compound	space group	case	functional	remark	result	experiment
Sc2Cu2In	P4/mbm	-	DFT-r2SCAN	-	enthalpy of formation -0.42 eV per atom	-
Ba2SiTe4(10-1)	P21/m	-	r²SCAN+rVV10	-	ionisation energy 4.16 eV	-
Mg3TaIr4	P4/mmm	-	DFT-r2SCAN	-	mass density 14.20 g/cm³; signed distance to the hull of all other phases (positive above) -30 meV atom⁻¹; cohesive energy (E_coh) 5.81 eV per atom; electronic DOS g(E_F) 0.22 per eV per atom	-
Sc3Te2Se2	C2/m	-	the Boltzmann equation for a metal (on r²SCAN's electron-phonon coupling, with PBEsol's spin-orbit correction)	-	r2SCAN electron mean free path at room temperature, including any spin-orbit correction 5.9 nm; r2SCAN electron-phonon resistivity at room temperature, SOC-corrected where applicable 50.67 μΩ cm; r2SCAN square-wire resistivity ρ (w = 8 nm, T = 300 K, any SOC correction included) 75.9 μΩ cm; electron Drude lifetime τ_D at room temperature from r2SCAN, with spin–orbit correction if any 12.4 fs; ρ_max/ρ_min over crystal directions 1.27; electrical resistivity due to phonon scattering at room temperature along the least resistive direction 46.41 μΩ cm	-
Y4PtGa3	Imm2	-	DFT-r2SCAN	-	mass density 6.73 g/cm³; signed distance to the hull of all other phases (positive above) 20 meV atom⁻¹; cohesive energy (E_coh) 4.73 eV per atom; electronic DOS g(E_F) 0.57 per eV per atom	-
VCoP(013)	Pnma	-	DFT-r2SCAN	-	WF 4.26 eV	-
α-Ta2C	P-3m1	gap: HSE06	r²SCAN, with independent particles	-	thickness needed to block 193 nm light to OD 3 48 nm; thin-film refractive index (n) at λ = 193 nm 2.16; k (film, λ = 193 nm) 2.20	-
ZnIn2SnP4	I-4	temperature: 300	r²SCAN+rVV10	-	lattice thermal conductivity along [001] at room temperature obtained by solving the BTE with r2SCAN force constants 39.20 W/(m K)	-
SrAu2S2	I41/amd	-	DFT-HSE06	-	computed bandgap energy 2.57 eV	-
Sc3SiS2	Immm	-	DFT-PBEsol	-	bulk modulus K 97 GPa	-
beta-dicalcium silicate	-	-	DFT-r2SCAN	-	enthalpy of formation -3.32 eV per atom	formation enthalpy -2255 kJ/mol (β (larnite), 298.15 K)
ScPd6In8	R-3	-	DFT-r2SCAN	-	enthalpy of formation -0.61 eV per atom	-
Ba2NiUO6(111)	Fm-3m	-	r²SCAN+U	-	E_surf 0.98 J/m2	-
CaCu5-type YCu5	P6/mmm	-	DFT-r2SCAN	-	r2SCAN square-wire resistivity ρ (w = 8 nm, T = 300 K, any SOC correction included) 10.6 μΩ cm; Drude relaxation time at room temperature 15.4 fs; electrical resistivity due to phonon scattering at 77 K in the Ziman approximation, using r2SCAN with any correction for spin-orbit interaction 1.50 μΩ cm; r2SCAN plasma frequency 6.08 eV; temperature coefficient of the phonon-limited resistivity at room temperature (r2SCAN, with any spin-orbit correction) 0.355 % per K; r2SCAN electrical resistivity anisotropy ratio (max/min, including any SOC correction) 2.19	-
Mg4ZnSe5	Cmc21	-	DFT-r2SCAN	-	atomic volume 25.6 Å3/atom	-
GeAs4Se7	P-3m1	-	an optimally tuned hybrid with spin-orbit coupling	-	computed bandgap energy 0.44 eV	-
YCo3Ga2	P6/mmm	-	r²SCAN+DMFT at 600 K with a fixed double counting, paramagnetic, with an assumed rate for phonons	with mostly assumed scattering	ρ(T = 600 K) calculated within DMFT 67 μΩ cm	-
ZnInGeAs3	Cm	-	DFT-r2SCAN	-	G 36 GPa; E 92 GPa	-
SrZn2As2	P-3m1	temperature: 300, mass of: Sr, mass: 300.0	Boltzmann equation in r²SCAN, with Sr's mass set to 300	-	average lattice thermal conductivity at room temperature (BTE, r2SCAN) with the atomic mass of one element changed 3.67 W/(m K); r2SCAN Boltzmann-transport lattice thermal conductivity κ_l along the best-conducting direction at room temperature after mass substitution on one element 3.99 W/(m K); lattice thermal conductivity along the least conductive direction at room temperature (BTE, r2SCAN, one element's atomic mass modified) 3.04 W/(m K); lattice thermal conductivity anisotropy κ_max/κ_min at room temperature with one element's mass changed (BTE, r2SCAN) 1.31; mean phonon thermal conductivity of the isotopically pure crystal at room temperature from the Boltzmann transport equation in r2SCAN, with the mass of one element altered 3.70 W/(m K); r²SCAN BTE mode-averaged phonon linewidth normalized by frequency at room temperature with mass substitution on one element 2.05 %	-
ZnAl2GeN4	I-42m	-	DFT-r2SCAN	-	ion-clamped dielectric constant 4.87; lowest optical phonon frequency at Γ 193 cm-1; highest Γ-point phonon frequency including LO–TO splitting 853 cm-1	-
Cd3Te2Se	Cc	-	r²SCAN with independent particles and HSE06's gap	-	difference in optical absorption threshold between polarizations 0.05 eV; ion-clamped dielectric constant within the independent-particle approximation (IPA) 6.88; photovoltaic efficiency limit for an absorber thickness of 500 nm 30.0 %; α at λ = 589 nm 5.19 per μm	-
Sc2Ir	Fd-3m	-	DFT-r2SCAN	-	enthalpy of formation -0.80 eV per atom	-
HgCd4O5	I4/m	-	DFT-r2SCAN	-	enthalpy of formation -1.05 eV per atom	-
beta-gallium oxide	C2/m	gap: G0W0	G₀W₀@r²SCAN	-	computed minimum direct G0W0 band gap without excitonic effects 4.94 eV	-